Computed values

An O atom (bonded to 2 Ga and 1 Zn; to 3 Ga and 1 Zn without the defect; 2.66 Å from the defect) at an O vacancy holding two H (charge 0; as two H on metals; the missing O was bonded to 1 In, 2 Ga and 1 Zn; nearest metals Ga at 1.8 Å, Ga at 2.1 Å, In at 2.1 Å, Zn at 2.6 Å and Zn at 3.6 Å) in amorphous In-Ga-Zn oxide (In:Ga:Zn = 1:2:1) was studied in r2SCAN meta-GGA (remark: not checked against measurements; a learned potential made the glass; with the core hole its sign may differ), where its initial-state O 1s binding-energy shift (relative to its element's mean in the defect-free film) equals -0.69 eV and its initial-state O 1s binding-energy shift (relative to the same atom without the defect) equals -0.47 eV.

Within r2SCAN meta-GGA, an O atom (bonded to 2 Ga and 1 Zn; to 2 Ga and 2 Zn without the defect; 3.70 Å from the defect) at an O vacancy (charge 0; the missing O was bonded to 1 In, 1 Ga and 2 Zn; nearest metals Zn at 1.5 Å, Ga at 2.0 Å, Zn at 2.3 Å, In at 2.9 Å and Ga at 3.3 Å) in amorphous InGaZnO4 (remark: not checked against measurements; a learned potential made the glass; with the core hole its sign may differ) is found to have an initial-state O 1s binding-energy shift (relative to its element's mean in the defect-free film) of -0.49 eV and an initial-state O 1s binding-energy shift (relative to the same atom without the defect) of -0.32 eV.

Within r2SCAN meta-GGA, an O atom (bonded to 2 In and 2 Zn; 3.45 Å from the defect) at interstitial H (charge +1; as a hydroxyl; nearest metals In at 2.6 Å, Zn at 2.7 Å, In at 2.7 Å, In at 2.7 Å and In at 2.8 Å) in amorphous oxide with a metal composition of In:Ga:Zn = 2:1:2 (remark: not checked against measurements; a learned potential made the glass; without the cell's charged background, about 0.2 eV higher per unit of positive charge; with the core hole its sign may differ) is found to have an initial-state O 1s binding-energy shift (relative to its element's mean in the defect-free film) of 0.51 eV and an initial-state O 1s binding-energy shift (relative to the same atom without the defect) of 0.23 eV.

Within r2SCAN meta-GGA, an O atom (bonded to 2 In and 1 Ga; to 2 In, 1 Ga and 1 Zn without the defect; 2.27 Å from the defect) at an O vacancy (charge +2; the missing O was bonded to 2 In, 1 Ga and 1 Zn; nearest metals Zn at 2.0 Å, In at 2.3 Å, In at 2.4 Å, Ga at 2.5 Å and Ga at 2.7 Å) in amorphous In-Ga-Zn oxide (In:Ga:Zn = 4:2:3) (remark: not checked against measurements; a learned potential made the glass; without the cell's charged background, about 0.2 eV higher per unit of positive charge; with the core hole its sign may differ) is found to have an initial-state O 1s binding-energy shift (relative to its element's mean in the defect-free film) of 0.11 eV and an initial-state O 1s binding-energy shift (relative to the same atom without the defect) of -0.18 eV.